First-principles data

polar orthorhombic (Pca21) Hf0.5Zr0.5O2 with W on 6.25% of the cation sites and compensating vacancies on 3.12% of the cation sites, stress-free, one quasi-random Zr15Hf14W2O64 cell, lowest unconstrained path found for polarization reversal in 32 formula units
functional: r2SCAN+rVV10
remark: not checked against measurements
ferroelectric switching barrier: 33.1 meV per formula unit

clean NiAl(110) surface, N atom (bonded to H, and to 2 Al and Ni of the surface) of intact adsorbed NH, at a coverage of 1.08/nm²
functional: RPBE ΔSCF on r2SCAN+rVV10 geometries
remark: its lab check passed, but had no case like this
N 1s XPS peak position on a Fermi-referenced binding-energy scale calibrated with one measured line: 396.84 eV

reduced-density amorphous InGaZnO4 (ρ = 5.53 g cm⁻³), O atom (bonded to 1 In and 3 Zn; 3.59 Å from the defect) at interstitial H (charge -1; as a hydroxyl; nearest metals Zn at 2.5 Å, Zn at 2.5 Å, Zn at 2.7 Å, Zn at 3.2 Å and Zn at 3.6 Å)
functional: LAK on r2SCAN geometries
remark: such values missed their lab check; a learned potential made the glass; it may ionize in a larger cell; metals trap two of the electrons, and in HSE06 such forms are almost never as stable as charge +1; includes a lasting rearrangement of the glass
NQCC C_Q for ¹⁷O: -1.13 MHz

gas-phase addition Ta((CH3)3CN)(N(CH3)2)3 + SiH4 → TaH(SiH3NC(CH3)3)(N(CH3)2)3
functional: ωB97M-V//ωB97X-D3(BJ)
remark: not checked against measurements
heat of reaction ΔH at 298 K: -23.2 kJ mol⁻¹
Gibbs free energy of the products relative to the reactants at 100 °C and 1 bar: 41.3 kJ mol⁻¹
Gibbs free energy of the products relative to the reactants at 200 °C and 1 bar: 58.1 kJ mol⁻¹
Gibbs free energy of the products relative to the reactants at 300 °C and 1 bar: 74.6 kJ mol⁻¹
Gibbs free energy of the products relative to the reactants at 400 °C and 1 bar: 90.9 kJ mol⁻¹

RhCl(CO)2 on Rh(111) with 9.9 preadsorbed O atoms per nm², simulation cell of 1.01 nm² in the surface plane
functional: rev-vdW-DF2
remark: the layer rearranges into a higher form than its reference, and a lower one may exist; the search may have missed a lower arrangement of the layer
net QTAIM charge on the adsorbate: 0.28 e
adsorbate-induced work function change: -0.68 eV
highest adsorbate normal-mode frequency (harmonic approximation): 2079 cm^-1

an isolated pair of neutral Hf and Pb atoms, lowest electronic state found, classical scattering by the repulsive part of the potential, by centre-of-mass energy
functional: scalar-relativistic LDA
remark: not checked against measurements
transport cross section at 100 eV: 5.87 Å²
transport cross section at 300 eV: 3.84 Å²
transport cross section at 1000 eV: 2.26 Å²
transport cross section at 3000 eV: 1.32 Å²

gaseous TiF4(OH2)
functional: PBE0-D3(BJ)
dipole moment: 4.25 D
energy of the highest occupied molecular orbital: -10.92 eV
calculated HOMO–LUMO gap: 8.40 eV
zero-point correction: 90.9 kJ mol⁻¹
S° at T = 298 K: 378 J/(mol K)
strongest IR band position (harmonic): 773 cm^-1

gas-phase dissociative ionization e⁻ + HfCp2H2 → HfCp2H⁺ + H + 2 e⁻
functional: ωB97M-V//ωB97X-D3(BJ)
remark: not checked against measurements
0 K thermochemical threshold energy: 8.81 eV